Calculated properties

formula	space group	case	functional	remark	result
In2GaAs2Sb	P1	Sn substituting for Ga (next to 3 As and 1 Sb), 1 in 6	LDA	doubtful: it includes the strain energy of another functional's geometry	substitution energy 0.8 eV
triclinic rhenium ditelluride	P-1	ultrathin sheet, 1-layer slab	r²SCAN+D3(BJ)	-	hole mass (harmonic mean over directions) 1.038 m_e
cubic Ru3Pt5Al8	Pm-3m	-	PET-OMat-S (machine-learned potential)	-	shear modulus (Hill average) 59.90 GPa; Young's modulus (Hill average) 162.8 GPa; elastic constant C11 229.3 GPa; elastic constant C12 173.9 GPa; elastic constant C44 99.78 GPa; highest zone-centre vibration of the computed cell 369.3 cm⁻¹
tetragonal Cu2InAlSe4(100) surface	I-42m	film 11.3 angstroms in thickness	vdW-DF2	-	ionization potential 5.0 eV